Computed values

[r2SCAN on HSE06 geometries] wurtzite GaN (P63mc), interstitial Ru, charge +1, spin 1/2, about Cs symmetry, nucleus: Ru with 6 N at 2.21 to 2.50 Å and 6 Ga at 2.28 to 2.69 Å, part of the defect and with the most spin (remark: transition-metal guests' couplings missed their lab check; this charge is never the stable one; the orbital term is left out, and may be large): isotropic ¹⁰¹Ru hyperfine coupling a = 53.5 MHz, axial ¹⁰¹Ru hyperfine coupling b (A∥ = a + 2b) = -27.3 MHz
[r2SCAN+rVV10] α-cristobalite SiO2(101) with 4.9 single silanols per nm², band of the O-H stretch of weakly hydrogen-bonded OH bonded to Si (the higher in wavenumber of 2 such; 2 modes per cell) at the reacting site before the step O-H* + SiMe3(NEt2) → O-SiMe2(NEt2)* + CH4, 1.6 nm² cell: mean length of the stretching bonds = 0.964 Å, Cartesian force constant between the bond's two atoms (along the bond) = 48.9 eV/Å², hydrogen-bond length from H to O = 2.55 Å